- stibnite Sb2S3 (space group Pnma), Al on Sb's site, on the 4c site with 5 S neighbours at a mean 2.70 Å: r2SCAN+rVV10 shortest Al–S bond length, q = 0 2.24 Å, Al displacement from the ideal lattice site, charge state 0 0.64 Å, shortest Al–S bond length, q = -2 2.34 Å, Al displacement from the ideal lattice site, charge state -2 0.34 Å